DFT results

compound & space group & case & functional & remark & result \\
\hline
hexagonal tantalum nitride & P$\bar{6}$2m, no. 189 & Li diffusion by exchange with a vacancy, substituting for Ta, as a complex with a vacant Ta site & r2SCAN & a structure wasn't relaxed in its final electronic state & Bader charge on Li in the most stable configuration 0.89 e; m_Li, lowest-energy state 0 μB; defect relaxation volume in the ground state -5.7 Å^3; d$_{min}$(Li-N) in the lowest-energy configuration 2.20 angstrom; d$_{min}$(Li-Ta) in the lowest-energy configuration 2.84 angstrom \\
interstitially incorporated Li in amorphous Ru$_{46}$W$_{28}$N$_{26}$ & - & optimized from starting points in the largest free-volume pockets, avg. over sites & r2SCAN & a learned potential made the glass & Bader effective charge of Li at its stable site, positive for electron loss 0.86 e; QTAIM atomic volume of Li at the equilibrium position 2.9 Å^3; magnetic moment of Li at rest 0 μB; shortest interatomic distance from Li after relaxation 2.05 angstrom \\